Calculated properties

crystal, symmetry, theory, remark, result, measured
Sc2Mn3Al4, "I4/mmm, No. 139", r²SCAN, -, heat of formation -0.3 eV/atom, -
ScPd2Ge, "Pnma, No. 62", r²SCAN, -, bulk modulus 140 GPa, -
WCoP2, "P63/mmc, No. 194", GGA-PBE, -, crystallographic density Dx 9.53 g/cm3; decomposition energy (negative if stable) -27 meV atom⁻¹; cohesive energy Ec 5.63 eV/atom; N(EF) 0.51 per eV per atom, -
Li2EuAu2, "P-3m1, No. 164", GGA-PBE, -, maximum local moment m_max 6.73 μB; saturation magnetic polarisation Js 0.00 T; Fermi-level spin polarization magnitude 0.0 %; energy of the lowest non-ferromagnetic order relative to the ferromagnetic state -4 meV per magnetic atom, -
UCu2Sn, P63/mmc, GGA-PBE, -, heat of formation 0.0 eV/atom, -
Na7Fe6O13, "R-3, No. 148", r2SCAN+U, the magnetic order is undecided, total magnetic moment per atom 0.4 Bohr magnetons per atom, -
ScAg2Al, "Fm-3m, No. 225", r²SCAN, -, modulus of elasticity in shear 33 GPa; modulus of elasticity in tension 89 GPa, -
ordered WTe1.5S0.5, "Cm, No. 8", r2SCAN+rVV10, -, total magnetic moment per atom 0.0 Bohr magnetons per atom, -
RbMn2AlO6, "P-31m, No. 162", r2SCAN+rVV10, -, crystallographic density Dx 3.79 g/cm3; decomposition energy (negative if stable) 14 meV atom⁻¹; cohesive energy Ec 5.29 eV/atom, -
Fe2O3, C2, r2SCAN+U, -, crystallographic density Dx 4.86 g/cm3, Fe2O3 (R-3c): density = 5.3 g/cm³ (native mineral)
VNi3Be4, "P4/mmm, No. 123", r²SCAN, -, crystallographic density Dx 5.81 g/cm3; cohesive energy Ec 4.52 eV/atom; N(EF) 0.41 per eV per atom, -
alpha-HfNBr, -, vdW-DF3-opt2, -, crystallographic density Dx 7.18 g/cm3; decomposition energy (negative if stable) 29 meV atom⁻¹, -